Simulation summary

Task: estimate the GGA-PBE result for Sn2GeSi3N8 (space group Pm) (-2.4% uniaxial strain along [001]).
Answer: ΔE vs. the undeformed cell 4.071 meV atom⁻¹ and σ (uniaxial, tension positive) -3.829 GPa

Q: What does GFN1-xTB (tight binding) give for ordered Sn0.2Ge0.4Si0.4 (space group Cm) (+1.5% biaxial strain in the (001) plane, other dimensions held)?
A: The ΔE vs. the undeformed cell is 5.545 meV atom⁻¹ and the average in-plane normal stress (+ tensile, − compressive) is 2.314 GPa.

Q: What does GGA-PBE give for TiSiO4 (space group Cmmm) (+1.6% biaxial strain in the (010) plane, other dimensions held)?
A: The ΔE vs. the undeformed cell is 9.974 meV atom⁻¹ and the average in-plane normal stress (+ tensile, − compressive) is 10.80 GPa.

Q: What does Tersoff (force field) give for GeSi15 (space group Amm2) (-2.4% biaxial strain in the (010) plane)?
A: The ΔE vs. the undeformed cell is 14.60 meV atom⁻¹ and the average in-plane normal stress (+ tensile, − compressive) is -5.010 GPa.

Q: What does GFN1-xTB (tight binding) give for GaAl5As6 (space group Pmm2) (+2% uniaxial strain along [010])?
A: The ΔE vs. the undeformed cell is 2.003 meV atom⁻¹ and the σ (uniaxial, tension positive) is 1.428 GPa.

Task: estimate the GGA-PBEsol result for In3Al3AsSb5 (space group Pmm2) (-1% biaxial strain in the (001) plane).
Answer: ΔE vs. the undeformed cell 1.382 meV atom⁻¹ and average in-plane normal stress (+ tensile, − compressive) -0.734 GPa

Q: What does CHGNet 0.3.0 (machine-learned potential) give for HfZrTi2O8 (space group C2/m) (-0.75% uniaxial strain along [001])?
A: The ΔE vs. the undeformed cell is 0.273 meV atom⁻¹ and the σ (uniaxial, tension positive) is -0.969 GPa.

Q: What does PET-OMat-S (machine-learned potential) give for MnVCS (space group P3m1) (+1.2% biaxial strain in the (0001) plane)?
A: The ΔE vs. the undeformed cell is 3.239 meV atom⁻¹ and the average in-plane normal stress (+ tensile, − compressive) is 3.757 GPa.

Task: estimate the PET-OMat-S+D3(BJ) (machine-learned potential) result for Ga5AlN6 (space group P3m1) (-1% biaxial strain in the (0001) plane).
Answer: ΔE vs. the undeformed cell 3.033 meV atom⁻¹ and average in-plane normal stress (+ tensile, − compressive) -4.408 GPa

Q: What does PBE+D3(BJ) give for Cu2InAlS4 (space group I-4) (-1% biaxial strain in the (001) plane)?
A: The ΔE vs. the undeformed cell is 0.944 meV atom⁻¹ and the average in-plane normal stress (+ tensile, − compressive) is -0.776 GPa.

Task: estimate the GFN1-xTB (tight binding) result for Ga5AlP3As3 (space group Pmm2) (+1% uniaxial strain along [001]).
Answer: ΔE vs. the undeformed cell 0.446 meV atom⁻¹ and σ (uniaxial, tension positive) 0.635 GPa

Q: What does PET-OMAD-S (machine-learned potential) give for Zr5Al2C3 (space group R-3m) (-1.6% uniaxial strain along [0001])?
A: The ΔE vs. the undeformed cell is 2.147 meV atom⁻¹ and the σ (uniaxial, tension positive) is -2.876 GPa.